Computed values

| Crystal | Space group | Case | Functional | Result |
|---|---|---|---|---|
| AgCuLa2Si2 | No. 187 | - | DFT (PBEsol) | second-order elastic constant C33 99.83 GPa; second-order elastic constant C44 48.37 GPa; polarization-averaged intraband plasma energy 2.318 eV; ωp (basal plane) 2.768 eV; orientationally averaged ρλ figure of merit 41.67 10⁻¹⁶ Ω m²; basal-plane ρλ 30.47 10⁻¹⁶ Ω m² |
| ordered Al0.5In0.5S | No. 166 | - | optB88-vdW | second-order elastic constant C33 113.2 GPa; second-order elastic constant C44 15.65 GPa; isotropic Poisson ratio (VRH) 0.309; longitudinal sound velocity vl (polycrystalline) 4.763 km/s; aggregate shear-wave velocity VS 2.503 km/s; Debye temperature (elastic) 302.9 K |
| delafossite AgAlO2 | R-3m | - | DFT (PBEsol) | second-order elastic constant C33 498.5 GPa; second-order elastic constant C44 19.81 GPa; isotropic Poisson ratio (VRH) 0.335 |
| MgTi2Pd3 | P4/mmm | - | DFT (PBEsol) | second-order elastic constant C33 207.6 GPa; second-order elastic constant C44 77.98 GPa; polarization-averaged intraband plasma energy 4.789 eV; ωp (basal plane) 4.479 eV; ħω_p,c 5.357 eV; orientationally averaged ρλ figure of merit 8.933 10⁻¹⁶ Ω m² |
| Lu5In | P4/mmm | - | hybrid DFT (HSE06) | second-order elastic constant C33 53.86 GPa; second-order elastic constant C44 11.66 GPa; isotropic Poisson ratio (VRH) 0.349; longitudinal sound velocity vl (polycrystalline) 2.636 km/s; aggregate shear-wave velocity VS 1.271 km/s; Debye temperature (elastic) 138.5 K |
| HfMgB4 | P6/mmm | 1 + 1 superlattice | DFT (PBEsol) | second-order elastic constant C33 338.0 GPa; second-order elastic constant C44 76.07 GPa; polarization-averaged intraband plasma energy 4.729 eV; ωp (basal plane) 4.404 eV; ħω_p,c 5.320 eV; orientationally averaged ρλ figure of merit 18.84 10⁻¹⁶ Ω m² |
| IrLu2Ni3 | No. 166 | - | DFT (PBEsol) | second-order elastic constant C33 272.8 GPa; second-order elastic constant C44 64.26 GPa; isotropic Poisson ratio (VRH) 0.327; longitudinal sound velocity vl (polycrystalline) 4.367 km/s; aggregate shear-wave velocity VS 2.216 km/s; Debye temperature (elastic) 300.9 K |
| PtRu3Sc2 | No. 166 | - | hybrid DFT (HSE06) | second-order elastic constant C33 324.2 GPa; second-order elastic constant C44 91.45 GPa; isotropic Poisson ratio (VRH) 0.340; longitudinal sound velocity vl (polycrystalline) 5.508 km/s; aggregate shear-wave velocity VS 2.715 km/s; Debye temperature (elastic) 357.9 K |